Calculated properties

PET-OMat-S (machine-learned potential) predicts that V$_{5}$Ge [Cmmm] has a volume of 13.5 Å³/atom.
r2SCAN+SOC gives stannite BeCu$_{2}$SnS$_{4}$ a volume of 18.3 Å³/atom.
DFT (LDA) predicts that ZnAlInTiO$_{6}$ [R3] has a volume of 10.2 Å³/atom.
MACE-MPA-0 (machine-learned potential) gives Fe$_{6}$SiGe$_{2}$ [P-62m] a volume of 12.1 Å³/atom.